Calculated properties

r2SCAN+U gives NiPdUO6 in P4_2nm, tetragonal a splitting between the top valence band and the next same-spin band of 0.00 eV.
r2SCAN predicts that Ba2Ag(PO4)2 in C2/m has a splitting between the top valence band and the next same-spin band of 0.72 eV.
r2SCAN+U gives Ca2FeCrO5 in Pnma, orthorhombic a splitting between the top valence band and the next same-spin band of 0.00 eV.
r2SCAN predicts that SrAgIO6 in P312, trigonal has a splitting between the top valence band and the next same-spin band of 0.00 eV.
r2SCAN+U+rVV10 predicts that CsMnBr3 in P6_3/mmc, hexagonal has a splitting between the top valence band and the next same-spin band of 0.00 eV.
r2SCAN+U+rVV10 gives CsKFe2Br8 in P-1, triclinic a splitting between the top valence band and the next same-spin band of 0.00 eV.
r2SCAN+U gives Li4FeSi2O7 in Cc a splitting between the top valence band and the next same-spin band of 0.00 eV and an energy spacing ΔE between the α- and β-spin valence-band tops of 1.50 eV.
r2SCAN+U+rVV10 predicts that Rb2FeSnBr6 in Immm, orthorhombic has a splitting between the top valence band and the next same-spin band of 0.32 eV.
r2SCAN+U+rVV10 predicts that RbAgFe2Br8 in P-3, trigonal has a splitting between the top valence band and the next same-spin band of 0.00 eV.
r2SCAN gives Eu4CmO(BO3)3 in Cm a splitting between the top valence band and the next same-spin band of 0.01 eV.
r2SCAN+rVV10 predicts that Tl3La2USe6 in C2/m has a splitting between the top valence band and the next same-spin band of 0.00 eV.
r2SCAN+U predicts that Co2F5 in Cc, monoclinic has a splitting between the top valence band and the next same-spin band of 0.08 eV.
r2SCAN predicts that CsNaNpF6 in P-31c, trigonal has a splitting between the top valence band and the next same-spin band of 0.00 eV.
r2SCAN+U+rVV10 predicts that Cs2TlVI6 in C2/m has a splitting between the top valence band and the next same-spin band of 0.00 eV.
r2SCAN gives KCoIO6 in P312 a splitting between the top valence band and the next same-spin band of 0.00 eV.
r2SCAN+U predicts that Cs2UOCl5 in I4mm has a splitting between the top valence band and the next same-spin band of 1.16 eV and an energy spacing ΔE between the α- and β-spin valence-band tops of 1.07 eV.
r2SCAN+rVV10 gives C13H13ClCuN2O3 in P-1, triclinic a splitting between the top valence band and the next same-spin band of 0.00 eV and an energy spacing ΔE between the α- and β-spin valence-band tops of 0.12 eV.
r2SCAN+U gives Sr2MnO3F in P4/nmm, tetragonal a splitting between the top valence band and the next same-spin band of 0.00 eV.
r2SCAN+U predicts that KFeBP2O8(OH) in P2_1/c, monoclinic has a splitting between the top valence band and the next same-spin band of 0.00 eV.
r2SCAN+U predicts that Ba3U4O12 in C2/m, monoclinic has a splitting between the top valence band and the next same-spin band of 0.00 eV.
r2SCAN+U predicts that LaBi3Cr4O12 in Pm, monoclinic has a splitting between the top valence band and the next same-spin band of 0.11 eV.
r2SCAN predicts that Cu(O2)(SeO3) in P2_12_12_1, orthorhombic has a splitting between the top valence band and the next same-spin band of 0.00 eV.
r2SCAN+U gives Mn5(AsO4)3Cl in P6_3/m, hexagonal a splitting between the top valence band and the next same-spin band of 0.17 eV.
r2SCAN predicts that Er5Ru2O12 in C2/m, monoclinic has a splitting between the top valence band and the next same-spin band of 0.01 eV.
r2SCAN+U predicts that Rb2Co(SeO4)2·6H2O in P21/c has a splitting between the top valence band and the next same-spin band of 0.00 eV and an energy spacing ΔE between the α- and β-spin valence-band tops of 0.37 eV.
r2SCAN gives Li2AgTcF8 in Cmmm, orthorhombic a splitting between the top valence band and the next same-spin band of 0.00 eV.
r2SCAN gives AgInF6 in R-3, rhombohedral a splitting between the top valence band and the next same-spin band of 0.00 eV.
r2SCAN+U predicts that Ba3MnTi2O8 in P-3m1, trigonal has a splitting between the top valence band and the next same-spin band of 0.00 eV and an energy spacing ΔE between the α- and β-spin valence-band tops of 1.32 eV.
r2SCAN+U gives Ca2TaWO6 in P2_1/m, monoclinic a splitting between the top valence band and the next same-spin band of 0.00 eV.
r2SCAN predicts that La3YbO4Se3 in Amm2, orthorhombic has a splitting between the top valence band and the next same-spin band of 0.00 eV.
r2SCAN+U gives Fr2NaTiF6 in C2/m, monoclinic a splitting between the top valence band and the next same-spin band of 0.13 eV.
r2SCAN gives Ba2Ag2CuZnF14 in C2/c a splitting between the top valence band and the next same-spin band of 0.00 eV.